First-principles data

Ba2SiO4 (P21/m, No. 11), (010)-oriented surface, 11.4 Å thick layer by HLE16 -> VBM depth below vacuum 6.5 eV
InGa3Al2N6 (C2, No. 5), (100)-oriented surface, 4.8 Å thick layer by HISS+SOC -> VBM depth below vacuum 6.7 eV
TlHClBr (Cm, No. 8), (010)-oriented surface, 7.5 Å thick layer by optB88-vdW -> VBM depth below vacuum 6.0 eV
RbNaTlBi (R3m, No. 160), (11-20)-oriented surface, 5.3 Å thick layer by PBEsol -> VBM depth below vacuum 2.4 eV